Calculated properties

Within HISS, a Si vacancy near the SiO2/4H-SiC(11-20) interface (5.3 Å into the 4H-SiC from interface 1, at a site bonded to 4 C, Fermi level at the VBM of 4H-SiC, against Si) (remark: one site in one model; the defect moves or rebonds away from this site; not checked against measurements) is found to have a defect formation energy E_f for q = +2 of 4.28 eV, a defect formation energy E_f for q = +1 of 5.72 eV and a defect formation energy E_f for q = 0 of 8.11 eV. Within r2SCAN, an O atom (bonded to 2 Ga and 1 Zn; 3.24 Å from the defect) at interstitial H (charge -1; as H on metal; nearest metals Zn at 1.6 Å, Zn at 1.7 Å, Ga at 2.8 Å, Ga at 3.3 Å and Zn at 3.4 Å) in a-Ga-Zn-O (cation ratio Ga:Zn = 1:1) (remark: such values missed their lab check; a learned potential made the glass; usually not the lowest form at this charge; includes a lasting rearrangement of the glass) is found to have a ¹⁷O C_Q of 4.89 MHz and an electric-field-gradient (EFG) asymmetry η of 0.60. Within ωB97M-V//ωB97X-D3(BJ), the gas-phase ligand transfer Ir(hfacac)(CO)2 + AlCl3 -> IrCl(CO)2 + Al(hfacac)Cl2 (hfac: hexafluoroacetylacetonate) is found to have an Eckart tunnelling factor κ at 100 °C for the highest TS of 1, an Eckart tunnelling factor κ at 200 °C for the highest TS of 1, an Eckart tunnelling factor κ at 300 °C for the highest TS of 1 and an Eckart tunnelling factor κ at 400 °C for the highest TS of 1. Within r2SCAN with a full core hole, the mean spectrum of 8 random O atoms in amorphous In-Ga-Zn oxide (In:Ga:Zn = 1:3:6) (defect-free, quenched sample 7, 1 eV broadening, energy scale calibrated to ZnO's measured peak) (remark: not checked against measurements; a learned potential made the glass) is found to have a X-ray absorption cross section at the single peak of the oxygen K edge of 0.90 Mb. Within HSE06, Pt_Ga in wurtzite GaN [P6_3mc, hexagonal] (charge -1, spin 1, about C3v symmetry, nucleus: N with 4 Ga at 1.93 to 1.96 Å, 4.96 Å from the atom with the most spin, mean of 6 alike) is found to have a ¹⁴N Fermi contact hyperfine constant of 1.93 MHz, a nitrogen-14 anisotropic hyperfine parameter (A∥ − a)/2 of 0.26 MHz, a ¹⁴N nuclear quadrupole coupling constant of -0.16 MHz, an EFG asymmetry (Vxx − Vyy)/Vzz of 0.54, a ∫(ρ↑ − ρ↓) dV over the atom's Voronoi cell of 0.010 electrons and a PAW-sphere s spin population of the atom of 0.001 electrons. C_In in indium aluminum phosphide InAlP2 [P-4m2, tetragonal] was studied in r2SCAN with HSE06 band edges (remark: such peaks were too low in GaN; this method missed its lab check on levels), where its photoluminescence peak energy for radiative recombination of a valence-band hole with the defect in charge state 0 equals 0.56 eV. Within RPBE//rev-vdW-DF2, the surface step chd* → cyclo[CH2CHCHCHCHCH]* + H* on the Ru(0001) surface carrying 2.0 preadsorbed CH2CHCHCH2 per nm² (1.02 nm² cell, chd: 1,3-cyclohexadiene) (remark: the barrier may be too high, as the path starts above the reactants' lowest state; any barrier to entering the layer is left out) is found to have a transition-state energy relative to the gas-phase reactant of 0.38 eV. An added N atom (bonded to 1 Ga at 1.94 Å, 2 Zn at 2.04 to 2.08 Å and 2 In at 2.13 to 2.42 Å; 6.3 Å into the amorphous InGaZn4O7 from the interface) at N on O's site with added H (charge 0; 6.8 Å into the amorphous InGaZn4O7 from the interface) in a stack of amorphous InGaZn4O7 with an amorphous Al2O3 overlayer was studied in HSE06 (remark: one small model of the interface; includes a wider rearrangement of the stack), where its IAO partial charge on N in the ground state equals -1.22 e. Within r2SCAN+rVV10, the reaction Cu(Me2amd)* + Cl* + H(Me2amd)(g) → Cu(Me2amd)2* + HCl(g) (Me2amd = N,N'-dimethylacetamidinate) at a top Cu atom (originally bonded to 4 Cl) on CuCl2(001) slab (periodic surface cell, 1.67 nm² in area) (remark: not checked against measurements; a ligand is more a radical than an anion; a lower magnetic state may exist; a state is an ion pair, not a neutral adsorbed molecule; a state may be metastable; an electron also moves, which the equation doesn't show; its electronic state is in doubt) is found to have a reaction energy of the ligand uptake step of 0.39 eV. W(100) with one W atom 1.5 Å below the surface replaced by Sc was studied in RPBE on rescaled rev-vdW-DF2 geometries (remark: the same calculation in rev-vdW-DF2 missed its lab check on pure metals), where its reaction energy ΔE for host + Sc(s) → Sc-substituted host + W(s) equals 0.64 eV and its E_seg (vs. equivalent site 4.6 Å deep, negative when this site is preferred) equals -0.13 eV. Within PBEsol on rescaled r2SCAN geometries, the Ir_Cu + H_i defect complex in Cu [Fm-3m, cubic] (108-site cell, d_pair = 3.20 Å, 3 host neighbors in common, CN(H–Cu) = 6) (remark: not checked against measurements) is found to have an Eb (positive if bound) of -0.062 eV. Within r2SCAN, a Zn atom (bonded to 3 O; to 4 O without the defect; 2.25 Å from the defect) at an O vacancy (charge +2; the missing O was bonded to 4 Zn; nearest metals Zn at 2.0 Å, Zn at 2.1 Å, Zn at 2.3 Å, Zn at 2.5 Å and Zn at 3.3 Å) in a-In-Zn-O (cation ratio In:Zn = 1:5) (remark: not checked against measurements; a learned potential made the glass; includes a lasting rearrangement of the glass; without the cell's charged background, about 0.2 eV higher per unit of positive charge; with the core hole its sign may differ) is found to have an initial-state ΔBE(Zn 1s) vs. the Zn mean in the defect-free film of 1.07 eV and an initial-state Zn 1s core-level binding energy shift relative to the same atom in the defect-free structure of 0.98 eV. The reaction SiHCl* → SiCl* + H* (decomposition of an adsorbed fragment; the group's H moves to a surface Ge atom that is two bonds from its site) bridging the two atoms of one dimer (Ge and Ge) on Ge-terminated Si(001)-2×1, otherwise clean (simulation box cross-sectional area: 2.36 nm2) was studied in RPBE//r2SCAN+rVV10 (remark: r2SCAN+rVV10 missed its lab check on barriers), where its reaction barrier equals 1.04 eV and its reverse activation barrier Ea,r equals 0.70 eV. The Sb_Ge–P_Ge center in diamond-cubic Ge [Fd-3m, cubic] (N↑ − N↓ equivalent to 0 μB at q = +2 and 1 μB at q = +1) was studied in HISS (remark: one charge is never the lowest (negative U); the pair isn't bound at some charges; such values missed their lab check), where its vertical defect-to-conduction-band transition energy, initial charge +1 equals 0.76 eV and its vertical emission energy for radiative capture of a hole by the defect in charge state +1 equals 0.31 eV. Within r2SCAN, a Zn atom (bonded to 4 O; 2.45 Å from the defect) at interstitial H (charge -1; as a hydroxyl; nearest metals Zn at 2.2 Å, Zn at 2.5 Å, Zn at 2.6 Å, In at 2.8 Å and In at 2.9 Å) in a-In-Zn-O (cation ratio In:Zn = 1:2) (remark: such values missed their lab check; a learned potential made the glass; it may ionize in a larger cell; metals trap two of the electrons, and in HSE06 such forms are almost never as stable as charge +1) is found to have a ⁶⁷Zn quadrupole coupling C_Q (eQV_zz/h) of -23.3 MHz and an electric-field-gradient (EFG) asymmetry η of 0.80. the reaction IrCp(CO)2* → IrCp(CO)* + CO* on Ir(211) precovered with 7.7 CO per nm² (1.82 nm² cell) was studied in RPBE//rev-vdW-DF2 (remark: an adsorbate's ring lies on the surface, and has nearly left its metal; an adsorbed state may be short-lived; the reactant is unbound in this method, so this means little), where its Ea from the adsorbed reactant equals 0.08 eV.